| formula | symmetry | system | method | remark | result |
|---|---|---|---|---|---|
| amorphous SiO2 with 4.1 OH per nm² | - | reaction O-H* + InMe3 → O-InMe2* + CH4 (InMe3 = trimethylindium), 1.45 nm² cell | r²SCAN+rVV10 | one patch of a glass that a learned potential made; the slab has a lower form | transition-state Bader charge of the reacting H atom 0.50 e; transition-state Bader charge of the reacting In atom 1.34 e; transition-state Bader charge of the reacting C atom -0.47 e |
| reduced-density amorphous InGaZnO₄ (ρ = 5.53 g cm⁻³) | - | O atom (bonded to 3 In; to 4 In without the defect; 3.29 Å from the defect) at an O vacancy holding two H (charge 0; as two H on metals; the missing O was bonded to 2 In and 2 Zn; nearest metals In at 2.0 Å, Zn at 2.2 Å, In at 2.3 Å, Zn at 2.5 Å and Zn at 3.5 Å) | r2SCAN meta-GGA | such values missed their lab check; a learned potential made the glass | C_Q (e²qQ/h) of ¹⁷O 4.28 MHz; quadrupolar asymmetry parameter ηQ 0.15 |
| the reaction Ru(cyclo[C(CH2CH2)CHCHCHCH])(EtCp)* → Ru(EtCp)* + cyclo[C(CH2CH2)CHCHCHCH]* on Ru(10-11) | - | - | RPBE//rev-vdW-DF2 | - | activation energy from the adsorbed reactant 0.19 eV |
| cubic Sc₂O₃ | Ia3̄ | F dopant on an O site, most stable configuration of each charge state | r2SCAN meta-GGA | not checked against measurements | relaxation volume of the defect with charge 0 3.6 Å³ |
| the gas-phase dissociation SnHMe2⁻ → SnHMe + CH3⁻ | - | - | ωB97M-V//ωB97X-D3(BJ) | not checked against measurements | dissociation energy D_0 3.27 eV |
| pseudomorphic Al₀.₂₅Ga₀.₇₅N layer on a GaN(0001) substrate | - | N atom (bonded to 1 Al at 1.89 Å and 3 Ga at 1.95 Å; 5.1 Å from the defect's centre; 4.2 Å into the Al0.25Ga0.75N from the interface at the N face (000-1) of GaN) at an N vacancy (charge 0; spin moment 1 μB; 0.9 Å into the GaN from the interface at the N face (000-1) of GaN) in a stack | HSE06 ΔSCF | atoms' shifts narrowly missed their lab check; one small model of the interface; the alloy is an ordered stand-in; the mean of any spin-split line; includes this model's interface dipole | N 1s binding energy shift referenced to the average in the interior of defect-free GaN -0.09 eV |
| aqueous oxidation of the Si-H bond of Si(SiH3)(NH2)(OH)-H (a cluster model of silicon with nitrogen) by HO2⁻ | - | 3 extra explicit H2O, [etchant] = 1 M, multistep oxidation pathway | DLPNO-CCSD(T)/CBS//B3LYP-D4 plus ωB97M-V/SMD solvation | this method missed its lab check; the change with temperature is unreliable; probably overstates the barrier, as another protonated group would leave first | log₁₀(k_TST/s⁻¹) per bond (80 °C, [etchant] = 1 M) 5.8 |
| CH₃C(CH)O/Ni(111) adsorption system | - | - | rev-vdW-DF2 | - | net charge of the adsorbed species by Bader analysis -0.61 e; work-function difference between the surface with and without the adsorbate, one adsorbate per 0.85 nm² -0.76 eV; highest-frequency harmonic mode of the adsorbate 3056 1/cm |